{"compound": "Ga3Ag3Y", "space_group": "P21/m, #11", "method": "DFT-r2SCAN", "nearest neighbours (Ag–Ga) [Å]": 2.62, "nearest neighbours (Ga–Ga) [Å]": 2.72, "nearest neighbours (Ag–Ag) [Å]": 2.82, "nearest neighbours (Y–Ga) [Å]": 3.02}
{"compound": "Ni4Mg3As4", "space_group": "Immm, #71", "method": "DFT-r2SCAN", "nearest neighbours (Ni–As) [Å]": 2.36, "nearest neighbours (Mg–As) [Å]": 2.76}
{"compound": "CoIn2GeO6", "space_group": "R3", "method": "r²SCAN+U", "nearest neighbours (Ge–O) [Å]": 1.88, "nearest neighbours (Co–O) [Å]": 2.03, "nearest neighbours (In–O) [Å]": 2.10}
{"compound": "Ba3DyInS6", "space_group": "R-3c", "method": "r²SCAN+rVV10", "nearest neighbours (In–S) [Å]": 2.63, "nearest neighbours (Dy–S) [Å]": 2.76, "nearest neighbours (Ba–S) [Å]": 3.16}
{"compound": "Zr3TaSi2", "space_group": "Fmm2", "method": "DFT-r2SCAN", "nearest neighbours (Si–Si) [Å]": 2.62, "nearest neighbours (Ta–Si) [Å]": 2.74, "nearest neighbours (Zr–Si) [Å]": 2.76}
{"compound": "Al2SnSe4", "space_group": "Cccm", "method": "r²SCAN+rVV10", "nearest neighbours (Al–Se) [Å]": 2.38, "nearest neighbours (Sn–Se) [Å]": 3.16}
{"compound": "Rh3PtB", "space_group": "C2/m", "method": "DFT-r2SCAN", "nearest neighbours (Rh–B) [Å]": 2.05, "nearest neighbours (Rh–Pt) [Å]": 2.73}
{"compound": "MgGa3", "space_group": "Pmm2", "method": "DFT-r2SCAN", "nearest neighbours (Ga–Ga) [Å]": 2.83, "nearest neighbours (Mg–Ga) [Å]": 2.88}